First-principles data

formula & system & method & remark & net per-cycle Nb growth at 300 °C [atoms/nm²] & net per-cycle Si growth at 300 °C [atoms/nm²] & net per-cycle Nb growth at 400 °C [atoms/nm²] & net per-cycle Si growth at 400 °C [atoms/nm²] \\
\hline
thermal ALD of NbSi₂ on Si-terminated NbSi₂(101̄2) using Nb(CH₃O)₅ and then SiH₂I₂ & doses: 10 Pa for 2 s then 100 Pa for 10 s, with 5 s purges & a mean-field microkinetic model on optB88-vdW//rev-vdW-DF2 (worse than guessing on published processes) & this model missed its lab check; growth from the precursor alone may be false; the model has no sink for the precursor's carbon, so any that stays limits growth; some by-products' volatility is assumed; saturation is unsure, as dense layers rebuild the surface; no growth of NbSi2, with solid SiO2 favoured; that may be false, as this functional puts deposition too far uphill & 0.00 & 0.00 & 0.00 & 0.00 \\